Calculated properties

According to DFT (PBEsol), monoclinic Hf₄AuAgAl₆ in C2/m, monoclinic (under biaxial strain of +1% in the (001) plane) has a longest Ag–neighbour distance in the first coordination sphere of 2.634 angstrom and a perpendicular strain ε⊥ along the (001) normal of -0.593 %.
At the PBE+D3(BJ) level, Ag2H2PCl in Amm2 (at 12 GPa) shows a longest Ag–neighbour distance in the first coordination sphere of 2.675 angstrom and a relative change in volume ΔV/V0 of -19.41 %.